{"compound": "polar orthorhombic (Pca21) ZrO2 with Al on 3.12% of the cation sites and V on 3.12% of the cation sites", "system": "at zero stress, one Zr30AlVO64 SQS realization, spatially uniform switching, roles of polar and spacer layers exchanged", "method": "r2SCAN+rVV10", "VTS per cation [Å^3]": 33.80, "computed band-gap energy (at the transition state) [eV]": 2.37}
{"compound": "rock salt ZnO with Mn on 8.33% of the cation sites", "system": "stress-free, one quasi-random Zn44Mn4O48 cell", "method": "r2SCAN+rVV10", "cell volume per cation [Å^3]": 19.44, "net spin moment per supercell from a spin-parallel start [μB]": 20}
{"compound": "polar orthorhombic (Pca21) ZrO2 with Ca on 3.12% of the cation sites and Nb on 6.25% of the cation sites", "system": "stress-free, one quasi-random Zr29Nb2CaO64 cell, uniform polarization reversal with the polar and spacer layers swapping roles", "method": "r2SCAN+rVV10", "remark": "the band's highest image may be no saddle; another path to the same state is lower", "VTS per cation [Å^3]": 36.88, "computed band-gap energy (at the transition state) [eV]": 4.09}
{"compound": "rock salt AlN with In on 4.17% of the cation sites and Gd on 4.17% of the cation sites", "system": "stress-free, one quasi-random Al44In2Gd2N48 cell", "method": "r2SCAN+rVV10", "cell volume per cation [Å^3]": 17.53}
{"compound": "BeO:Zn (25 cat%), layered hexagonal structure with the layers fixed flat", "system": "0 GPa, Be36Zn12O48 quasirandom supercell, single configuration", "method": "r2SCAN+rVV10", "cell volume per cation [Å^3]": 17.57, "c/a axial ratio": 1.765}
{"compound": "polar orthorhombic (Pca21) HfO2 with Gd on 6.25% of the cation sites and compensating vacancies on 1.56% of the O sites", "system": "(111) film at -3% biaxial strain, one quasi-random Hf30Gd2O63 cell, uniform polarization reversal with the polar and spacer layers swapping roles", "method": "r2SCAN+rVV10", "remark": "4f levels left out", "VTS per cation [Å^3]": 32.93, "computed band-gap energy (at the transition state) [eV]": 4.04}
{"compound": "Al:Hf0.5Zr0.5O2 in the antipolar Pbca phase, 12.5 cation% Al, with compensating V_O on 3.12% of O sites", "system": "epitaxially strained to the (111) plane of the polar phase at 0% biaxial strain, in its own lowest-energy orientation, single Hf14Zr14Al4O62 SQS", "method": "r2SCAN+rVV10", "cell volume per cation [Å^3]": 32.68, "in-plane film stress, averaged over the two in-plane directions (tensile > 0) [GPa]": 2.4}
{"compound": "Ca-Ti co-doped h-BN-like AlN (16.7% Ca, 16.7% Ti of cation sites), constrained to be planar", "system": "film constrained in plane to the (0001) net of the wurtzite phase, equibiaxial strain +2%, alloy modeled by one Al32Ca8Ti8N48 SQS", "method": "r2SCAN+rVV10", "cell volume per cation [Å^3]": 21.19, "c/a axial ratio": 1.343, "in-plane film stress, averaged over the two in-plane directions (tensile > 0) [GPa]": -14.7}
{"compound": "sphalerite-type ZnO with Ce occupying 2.08% of the cation sublattice and compensating vacancies occupying 2.08% of it", "system": "0 GPa, Zn46CeO48 quasirandom supercell, single configuration", "method": "r2SCAN+rVV10", "cell volume per cation [Å^3]": 23.39}
{"compound": "wurtzite Zn0.67Mg0.33O alloyed with Ca at 4.17% of the cation sites", "system": "zero stress, single Zn30Mg16Ca2O48 SQS, homogeneous polarization switching via the nonpolar h-BN-like phase", "method": "r2SCAN+rVV10", "VTS per cation [Å^3]": 22.90, "saddle-point c/a ratio": 1.330, "computed band-gap energy (at the transition state) [eV]": 2.16}
{"compound": "Ce-substituted Pca2₁ ZrO2, 12.5% of cation sites", "system": "(001) thin film, in-plane biaxial strain -2%, one Zr28Ce4O64 quasirandom supercell, homogeneous ferroelectric switching along the Pbcm path in which O²⁻ penetrates the cation planes", "method": "r2SCAN+rVV10", "VTS per cation [Å^3]": 33.59, "computed band-gap energy (at the transition state) [eV]": 2.32}
{"compound": "polar orthorhombic (Pca21) HfO2 with Y on 12.5% of the cation sites and compensating vacancies on 3.12% of the O sites", "system": "(001) thin film, in-plane biaxial strain +2%, one Hf28Y4O62 quasirandom supercell, homogeneous ferroelectric switching along the polar/spacer layer-exchange path", "method": "r2SCAN+rVV10", "VTS per cation [Å^3]": 34.82, "computed band-gap energy (at the transition state) [eV]": 4.40}